Computed values

PBE0+SOC gives BaO3 (space group Aea2) (at 2.5 GPa) a min. optical phonon freq. at Γ (imag. as negative) of 45.77 cm-1. vdW-DF3-opt1 gives BSH (space group P2_1/m) a formation energy per atom of -0.30 eV atom⁻¹.